Calculations on LaCoC2 (Cc) with r²SCAN yield a rms displacement at 298 K (La, a) of 0.067 Å, a rms displacement at 298 K (La, b) of 0.067 Å, a rms displacement at 298 K (La, c) of 0.068 Å, a rms displacement at 298 K (Co, a) of 0.069 Å, a rms displacement at 298 K (Co, b) of 0.069 Å and a rms displacement at 298 K (Co, c) of 0.062 Å.

With r²SCAN+rVV10, we obtain for Sr₂GeSe₂S₂ (P2₁/m, no. 11) a rms displacement at 298 K (Se, a) of 0.117 Å, a rms displacement at 298 K (Se, b) of 0.191 Å, a rms displacement at 298 K (Se, c) of 0.102 Å, a rms displacement at 298 K (S, a) of 0.116 Å, a rms displacement at 298 K (S, b) of 0.100 Å and a rms displacement at 298 K (S, c) of 0.117 Å.

Calculations on Ba2ZnP2 (Ibam) with r²SCAN+rVV10 yield a rms displacement at 298 K (Ba, a) of 0.113 Å, a rms displacement at 298 K (Ba, b) of 0.106 Å, a rms displacement at 298 K (Ba, c) of 0.110 Å, a rms displacement at 298 K (Zn, a) of 0.105 Å, a rms displacement at 298 K (Zn, b) of 0.112 Å and a rms displacement at 298 K (Zn, c) of 0.102 Å.

With r²SCAN, we obtain for Nb2Ir2InSb (I-42d) a rms displacement at 298 K (Sb, c) of 0.063 Å and a rms displacement at 298 K (Sb, perpendicular to c) of 0.062 Å.

With r²SCAN, we obtain for CuMnSnS4 (Imma) a rms displacement at 298 K (Sn, a) of 0.096 Å, a rms displacement at 298 K (Sn, b) of 0.084 Å, a rms displacement at 298 K (Sn, c) of 0.094 Å, a rms displacement at 298 K (S, a) of 0.092 Å, a rms displacement at 298 K (S, b) of 0.090 Å and a rms displacement at 298 K (S, c) of 0.095 Å.

Calculations on SrBi2Nb2O9 (Cmc21) with r²SCAN yield a rms displacement at 298 K (Sr, a) of 0.084 Å, a rms displacement at 298 K (Sr, b) of 0.078 Å, a rms displacement at 298 K (Sr, c) of 0.080 Å, a rms displacement at 298 K (Bi, a) of 0.099 Å, a rms displacement at 298 K (Bi, b) of 0.090 Å and a rms displacement at 298 K (Bi, c) of 0.098 Å.

With r²SCAN, we obtain for InB₄O₇ (Pmn2₁, no. 31) a rms displacement at 298 K (O, a) of 0.063 Å, a rms displacement at 298 K (O, b) of 0.068 Å and a rms displacement at 298 K (O, c) of 0.064 Å.

Calculations on ZrSiTe₄ (Cmc2₁, no. 36) with r²SCAN+rVV10 yield a rms displacement at 298 K (Zr, a) of 0.081 Å, a rms displacement at 298 K (Zr, b) of 0.098 Å, a rms displacement at 298 K (Zr, c) of 0.085 Å, a rms displacement at 298 K (Si, a) of 0.096 Å, a rms displacement at 298 K (Si, b) of 0.111 Å and a rms displacement at 298 K (Si, c) of 0.094 Å.

With r²SCAN, we obtain for Zr2FeNiSb2 (I-42d) a rms displacement at 298 K (Zr, c) of 0.063 Å, a rms displacement at 298 K (Zr, perpendicular to c) of 0.063 Å, a rms displacement at 298 K (Fe, c) of 0.062 Å, a rms displacement at 298 K (Fe, perpendicular to c) of 0.062 Å, a rms displacement at 298 K (Ni, c) of 0.068 Å and a rms displacement at 298 K (Ni, perpendicular to c) of 0.067 Å.

Calculations on NiMnIn2O6 (P21/c) with r²SCAN+U yield a rms displacement at 298 K (Ni, a) of 0.062 Å, a rms displacement at 298 K (Ni, b) of 0.059 Å, a rms displacement at 298 K (Ni, c) of 0.061 Å, a rms displacement at 298 K (Mn, a) of 0.055 Å, a rms displacement at 298 K (Mn, b) of 0.054 Å and a rms displacement at 298 K (Mn, c) of 0.057 Å.

Calculations on CaB₄O₆F₂ (P1̄, no. 2) with r²SCAN yield a rms displacement at 298 K (O, a) of 0.079 Å, a rms displacement at 298 K (O, b) of 0.073 Å, a rms displacement at 298 K (O, c) of 0.164 Å, a rms displacement at 298 K (F, a) of 0.171 Å, a rms displacement at 298 K (F, b) of 0.157 Å and a rms displacement at 298 K (F, c) of 0.112 Å.

With r²SCAN+rVV10, we obtain for SnBa₂Se₃F₂ (Pnma, no. 62) a rms displacement at 298 K (Se, a) of 0.109 Å, a rms displacement at 298 K (Se, b) of 0.111 Å, a rms displacement at 298 K (Se, c) of 0.112 Å, a rms displacement at 298 K (F, a) of 0.115 Å, a rms displacement at 298 K (F, b) of 0.114 Å and a rms displacement at 298 K (F, c) of 0.115 Å.

Calculations on AuMgO₂ (Cmmm, no. 65) with r²SCAN yield a rms displacement at 298 K (Mg, a) of 0.080 Å, a rms displacement at 298 K (Mg, b) of 0.083 Å, a rms displacement at 298 K (Mg, c) of 0.085 Å, a rms displacement at 298 K (Au, a) of 0.064 Å, a rms displacement at 298 K (Au, b) of 0.062 Å and a rms displacement at 298 K (Au, c) of 0.073 Å.

With r²SCAN, we obtain for CoCuGeS₄ (Imma, no. 74) a rms displacement at 298 K (Ge, a) of 0.081 Å, a rms displacement at 298 K (Ge, b) of 0.072 Å, a rms displacement at 298 K (Ge, c) of 0.070 Å, a rms displacement at 298 K (S, a) of 0.070 Å, a rms displacement at 298 K (S, b) of 0.072 Å and a rms displacement at 298 K (S, c) of 0.069 Å.

Calculations on SrCaTeSe (R3m) with r²SCAN+rVV10 yield a rms displacement at 298 K (Sr, c) of 0.102 Å, a rms displacement at 298 K (Sr, perpendicular to c) of 0.100 Å, a rms displacement at 298 K (Ca, c) of 0.103 Å, a rms displacement at 298 K (Ca, perpendicular to c) of 0.106 Å, a rms displacement at 298 K (Te, c) of 0.096 Å and a rms displacement at 298 K (Te, perpendicular to c) of 0.098 Å.

With r²SCAN, we obtain for AgMgCa (Pnma, no. 62) a rms displacement at 298 K (Ca, a) of 0.117 Å, a rms displacement at 298 K (Ca, b) of 0.120 Å, a rms displacement at 298 K (Ca, c) of 0.118 Å, a rms displacement at 298 K (Mg, a) of 0.122 Å, a rms displacement at 298 K (Mg, b) of 0.122 Å and a rms displacement at 298 K (Mg, c) of 0.117 Å.

Calculations on bertrandite Be₄Si₂O₉H₂ with r²SCAN yield a rms displacement at 298 K (Be, a) of 0.075 Å, a rms displacement at 298 K (Be, b) of 0.073 Å, a rms displacement at 298 K (Be, c) of 0.070 Å, a rms displacement at 298 K (H, a) of 0.141 Å, a rms displacement at 298 K (H, b) of 0.165 Å and a rms displacement at 298 K (H, c) of 0.164 Å.

With r²SCAN, we obtain for SnMg₂F₆ (P3̄1m, no. 162) a rms displacement at 298 K (Mg, c) of 0.118 Å, a rms displacement at 298 K (Mg, perpendicular to c) of 0.094 Å, a rms displacement at 298 K (Sn, c) of 0.105 Å, a rms displacement at 298 K (Sn, perpendicular to c) of 0.110 Å, a rms displacement at 298 K (F, c) of 0.142 Å and a rms displacement at 298 K (F, perpendicular to c) of 0.131 Å.

With r²SCAN+rVV10, we obtain for Al₂ZnTe₂Se₂ (P1, no. 1) a rms displacement at 298 K (Zn, a) of 0.118 Å, a rms displacement at 298 K (Zn, b) of 0.116 Å, a rms displacement at 298 K (Zn, c) of 0.117 Å, a rms displacement at 298 K (Al, a) of 0.107 Å, a rms displacement at 298 K (Al, b) of 0.106 Å and a rms displacement at 298 K (Al, c) of 0.102 Å.

With r²SCAN, we obtain for CaCsP₃O₉ (Pnma, no. 62) a rms displacement at 298 K (P, a) of 0.108 Å, a rms displacement at 298 K (P, b) of 0.098 Å, a rms displacement at 298 K (P, c) of 0.097 Å, a rms displacement at 298 K (O, a) of 0.141 Å, a rms displacement at 298 K (O, b) of 0.140 Å and a rms displacement at 298 K (O, c) of 0.127 Å.

Calculations on RuS₂ (Pnnm, no. 58) with r²SCAN yield a rms displacement at 298 K (Ru, a) of 0.049 Å, a rms displacement at 298 K (Ru, b) of 0.047 Å, a rms displacement at 298 K (Ru, c) of 0.051 Å, a rms displacement at 298 K (S, a) of 0.058 Å, a rms displacement at 298 K (S, b) of 0.055 Å and a rms displacement at 298 K (S, c) of 0.058 Å.

With r²SCAN, we obtain for Lu3ScO6 (R-3) a rms displacement at 298 K (Lu, c) of 0.063 Å, a rms displacement at 298 K (Lu, perpendicular to c) of 0.059 Å, a rms displacement at 298 K (Sc, c) of 0.065 Å, a rms displacement at 298 K (Sc, perpendicular to c) of 0.062 Å, a rms displacement at 298 K (O, c) of 0.077 Å and a rms displacement at 298 K (O, perpendicular to c) of 0.071 Å.

Calculations on AlGaMgS₄ (I4̄, no. 82) with r²SCAN yield a rms displacement at 298 K (S, c) of 0.108 Å and a rms displacement at 298 K (S, perpendicular to c) of 0.102 Å.

With r²SCAN, we obtain for ReBaH₉ (Cmcm, no. 63) a rms displacement at 298 K (Ba, a) of 0.118 Å, a rms displacement at 298 K (Ba, b) of 0.130 Å, a rms displacement at 298 K (Ba, c) of 0.106 Å, a rms displacement at 298 K (Re, a) of 0.104 Å, a rms displacement at 298 K (Re, b) of 0.105 Å and a rms displacement at 298 K (Re, c) of 0.096 Å.